Computed values

- clean (0001) surface of ruthenium in comparison with amorphous SiO2 bearing 4.1 OH per square nanometer, initial uptake of dicobalt hexacarbonyl tert-butylacetylene with no inhibitor, gas-phase precursor at a pressure of 10 Pa: transition-state theory on rev-vdW-DF2//r2SCAN+rVV10 (no better than guessing on published processes) (remark: this method missed its lab check on sticking probabilities; first steps on ideal surfaces, not a film's selectivity; one patch of a glass that a learned potential made; the slab has a lower form; this approach missed its lab check on selectivity; uptake on Ru(0001) may be too high; uptake on SiO2 is rough) log10[uptake rate on Ru(0001) / uptake rate on SiO2] at 150 °C 13.5, log10[uptake rate on Ru(0001) / uptake rate on SiO2] at 250 °C 11.7, log10[uptake rate on Ru(0001) / uptake rate on SiO2] at 350 °C 10.5